Simulation summary

1. α-cristobalite SiO2(101) with a single-silanol density of 4.9 nm⁻², band of the O-H stretch of hydrogen-bonded OH bonded to Si (the highest in wavenumber of 3 such; one mode per cell) at the reacting site after the step O-H* + Si(nPr)(OMe)3 → O-Si(OMe)3* + C3H8, 1.6 nm² cell: DFT (PBEsol) (remark: not checked against measurements; the product may have lower forms; rough, from few k-points) absolute IR intensity A per cell (E ∥ surface, both directions summed) 710 km/mol
2. β-Si3N4(0001) with 6.0 OH and 6.0 NH per nm², band of the O-H stretch of hydrogen-bonded OH bonded to Si (one mode per cell) at the reacting site after the step O-H* + HfCl4 → O-HfCl3* + HCl, 1.5 nm² cell: HSE06-D3(BJ) (remark: not checked against measurements; the product may have lower forms) IR band intensity per simulation cell (electric field along the surface normal) 0.5 km/mol
3. otherwise H-covered Si(110), band of the Ge-P stretch of PH2 bonded to Ge (one mode per cell) at the reacting site after the step PH3(g) → PH2* + H* (at two bonded surface atoms (bare Ge and bare Ge)), 1.3 nm² cell: rev-vdW-DF2 (remark: not checked against measurements; the product may have lower forms) IR band intensity per simulation cell (electric field along the surface normal) 0.7 km/mol
4. a-InGaZnO4 with 6.9 surface OH sites per nm², band of the Ga-O stretch of O bonded to Ga and Si (mixed with the symmetric Si-O stretch of O bonded to Ga and Si; the lower in wavenumber of 2 such; one mode per cell) at the reacting site after the step O-H* + O-SiMe2(NMe2)* → (O)2SiMe2* + HNMe2 (earlier: SiMe2(NMe2)2 binds at O-H and loses NMe2 as HNMe2), 1.2 nm² cell: rev-vdW-DF2 (remark: not checked against measurements; one small patch, and a learned potential made the glass; the product may have lower forms) IR band intensity per simulation cell (electric field along the surface normal) 17 km/mol